Simulation summary

At the ωB97M-V//ωB97X-D3(BJ) level, the gas-phase EI fragmentation pathway GeClBr3 + e⁻ → GeBr3 + Cl⁺ + 2e⁻ (remark: not checked against measurements) shows a thermochemical threshold energy at 0 K of 16.62 eV.
At the ωB97M-V//ωB97X-D3(BJ) level, the gas-phase dissociative electron attachment e⁻ + MgCl(OiPr) → Mg(OiPr)⁻ + Cl (remark: not checked against measurements) shows a thermochemical threshold energy at 0 K of 3.57 eV.
At the B2GP-PLYP-D3(BJ)//ωB97X-D3(BJ) level, the gas-phase electron-impact dissociative ionization e + MoBr2(CO) → MoBr(CO)⁺ + Br + 2e (remark: not checked against measurements) shows a thermochemical threshold energy at 0 K of 10.94 eV.
According to r2SCAN-D4//ωB97X-D3(BJ), the gas-phase dissociative electron attachment e⁻ + SnF4(PMe3) → SnF4⁻ + PMe3 (remark: not checked against measurements) has a thermochemical threshold energy at 0 K of -1.03 eV.
According to r2SCAN-D4//ωB97X-D3(BJ), the gas-phase dissociative electron attachment e⁻ + LuMe2 → LuMe + CH3⁻ (remark: not checked against measurements) has a thermochemical threshold energy at 0 K of 2.45 eV.
At the ωB97M-V//ωB97X-D3(BJ) level, the gas-phase dissociative electron attachment e⁻ + tBu-amd → (CH3)2CNC(CH3)NC(CH3)3⁻ + CH3 (parent molecule: the neutral radical of the N,N'-di-tert-butylacetamidinato ligand) (remark: not checked against measurements) shows a thermochemical threshold energy at 0 K of 1.00 eV.
At the PBE0-D3(BJ)//ωB97X-D3(BJ) level, the gas-phase dissociative ionization e⁻ + SeH(NEtMe) → SeH + NEtMe⁺ (rearranged) + 2 e⁻ (remark: not checked against measurements) shows a thermochemical threshold energy at 0 K of 7.21 eV.
According to PBE0-D3(BJ)//ωB97X-D3(BJ), the gas-phase dissociative ionization e⁻ + YMeCl2 → YCl2⁺ + CH3 + 2 e⁻ (remark: not checked against measurements) has a thermochemical threshold energy at 0 K of 9.39 eV.
According to ωB97M-V//ωB97X-D3(BJ), the gas-phase dissociative ionization e⁻ + CH2NH2 → NH2CH⁺ + H + 2 e⁻ (parent molecule: aminomethyl radical) (remark: not checked against measurements) has a thermochemical threshold energy at 0 K of 11.30 eV.
At the PBE0-D3(BJ)//ωB97X-D3(BJ) level, the gas-phase dissociative ionization e⁻ + ZnMeCl → ZnCl + CH3⁺ + 2 e⁻ (remark: not checked against measurements) shows a thermochemical threshold energy at 0 K of 13.09 eV.
According to PBE0-D3(BJ)//ωB97X-D3(BJ), the gas-phase electron-impact dissociative ionization e + SiHFCl2 → SiHCl2⁺ + F + 2e (remark: not checked against measurements) has a thermochemical threshold energy at 0 K of 14.26 eV.
According to B2GP-PLYP-D3(BJ)//ωB97X-D3(BJ), the gas-phase dissociative electron attachment e⁻ + AlH3(OMe2) → AlH2(OMe2)⁻ (as loosely held pieces) + H (remark: not checked against measurements) has a thermochemical threshold energy at 0 K of 3.36 eV.
At the PBE0-D3(BJ)//ωB97X-D3(BJ) level, dissociative electron ionisation of an isolated CF3CN molecule into CF3⁺, neutral CN and 2 outgoing electrons (parent molecule: trifluoroacetonitrile) shows a thermochemical threshold energy at 0 K of 13.94 eV.
According to r2SCAN-D4//ωB97X-D3(BJ), the gas-phase reaction e + ScBr → Sc⁺ + Br + 2e (remark: not checked against measurements; includes a large, rough spin-orbit shift; a ground state's spin is unsure; an electronic state is unsure) has a thermochemical threshold energy at 0 K of 10.51 eV.
According to PBE0-D3(BJ)//ωB97X-D3(BJ), the gas-phase ion-pair formation e⁻ + (SiMeCl2)2 → CH3SiCl2SiCl2CH2⁺ (rearranged) + H⁻ + e⁻ (parent molecule: 1,1,2,2-tetrachloro-1,2-dimethyldisilane) (remark: not checked against measurements) has a thermochemical threshold energy at 0 K of 9.44 eV.
According to PBE0-D3(BJ)//ωB97X-D3(BJ), the gas-phase dissociative electron attachment e⁻ + SiH2(NHMe2) → SiH(NHMe2)⁻ (as loosely held pieces) + H (remark: not checked against measurements) has a thermochemical threshold energy at 0 K of 2.93 eV.
According to ωB97M-V//ωB97X-D3(BJ), the gas-phase electron-impact dissociative ionization e + BH2I → BH2⁺ + I + 2e (remark: not checked against measurements) has a thermochemical threshold energy at 0 K of 11.83 eV.
At the PBE0-D3(BJ)//ωB97X-D3(BJ) level, the gas-phase electron-impact dissociative ionization e + NbOCl → NbCl⁺ + O + 2e (remark: not checked against measurements) shows a thermochemical threshold energy at 0 K of 14.54 eV.
At the B2GP-PLYP-D3(BJ)//ωB97X-D3(BJ) level, electron-impact ion-pair formation from gas-phase W(C6H6) giving C6H6⁺ + W⁻ (remark: not checked against measurements; a ground state's spin is unsure) shows a thermochemical threshold energy at 0 K of 10.62 eV.
At the PBE0-D3(BJ)//ωB97X-D3(BJ) level, the Ir(CO)3⁻ + NO channel of dissociative attachment to Ir(CO)3(NO) in the gas phase (remark: not checked against measurements) shows a thermochemical threshold energy at 0 K of -0.55 eV.
At the B2GP-PLYP-D3(BJ)//ωB97X-D3(BJ) level, the gas-phase EI fragmentation pathway SOF2 + e⁻ → SOF + F⁺ + 2e⁻ (remark: not checked against measurements) shows a thermochemical threshold energy at 0 K of 21.25 eV.
According to CCSD(T)//ωB97X-D3(BJ), the gas-phase dissociative electron attachment e⁻ + SiHMe2Cl → SiHMeCl⁻ + CH3 (remark: not checked against measurements) has a thermochemical threshold energy at 0 K of 2.27 eV.
According to B2GP-PLYP-D3(BJ)//ωB97X-D3(BJ), the gas-phase dissociative electron attachment e⁻ + InMe2(vinyl) → InMe2 + C2H3⁻ (remark: not checked against measurements) has a thermochemical threshold energy at 0 K of 2.46 eV.
According to r2SCAN-D4//ωB97X-D3(BJ), the dissociative attachment process e + RuO3F2 → O⁻ + RuO2F2 in the gas phase (remark: not checked against measurements) has a thermochemical threshold energy at 0 K of 1.27 eV.